{"compound": "tetragonal potassium azide", "method": "an optimally tuned hybrid (PBE-based)", "min. direct gap minus Eg (optimally tuned hybrid DFT) [eV]": 0.00, "tuned short-range Fock exchange fraction α [%]": 43.6, "Wannier function spread (tuning orbital) [Å²]": 2.37}
{"compound": "β-tantalum oxynitride", "method": "an optimally tuned hybrid (PBE-based, with a spin-orbit correction)", "min. direct gap minus Eg (optimally tuned hybrid DFT) [eV]": 0.21}
{"compound": "Be(NH₂)Br", "space_group": "C222₁, #20", "method": "an optimally tuned hybrid (PBE-based, with a spin-orbit correction)", "min. direct gap minus Eg (optimally tuned hybrid DFT) [eV]": 0.00}
{"compound": "cristobalite-type boron arsenate", "method": "an optimally tuned hybrid (PBE-based, with a spin-orbit correction)", "min. direct gap minus Eg (optimally tuned hybrid DFT) [eV]": 0.46}